DFT results

Q: What does MACE-MPA-0 (machine-learned potential) give for Ni3Pd2 [No. 166]?
A: The softest optical mode frequency at q = 0 (negative if unstable) is 63.84 cm-1.